Task: estimate the RPBE ΔSCF on r2SCAN+rVV10 geometries result for a surface Mo atom (bonded to 2 O and 10 Mo, and to O of the adsorbate; 1.1 Å below the adsorbate-free surface's top heavy atom) beside intact adsorbed BuOH on Mo(110), with half a layer of O in threefold hollows (2×1) (coverage 0.89 per nm²) (remark: its lab check passed, but had no case like this).
Answer: E_B(Mo 3d5/2) (E_F = 0, calibrated to one experimental line) 228.30 eV and molybdenum 3d5/2 core-electron binding energy shift (ΔCEBE) from the same level in the substrate 0.40 eV